Calculated properties

- AsCsHTl (space group P3m1): r2SCAN+rVV10 formation energy -0.27 eV/atom
- Cu4In2La3 (space group C2/m): r2SCAN meta-GGA nearest neighbours (Cu–Cu) 2.57 Å, nearest neighbours (Cu–In) 2.64 Å, nearest neighbours (La–Cu) 3.00 Å